DFT results

formula  case  method  shortest Cu-Cu distance in the cluster [Å]  shortest bond length to surface H [Å]  total Bader charge of the cluster [e]  net Hirshfeld spin moment of the cluster [μ_B]  cluster–support adhesion energy, E_adh (gas-phase cluster fixed in the adsorbed geometry as reference, positive for binding) [eV]
4-atom copper cluster on the (111) surface of silicon, each top Si atom capped by one H  energetically preferred 3D or upright adsorption geometry  r2SCAN+rVV10  2.29  1.59  -0.12  0.0  3.30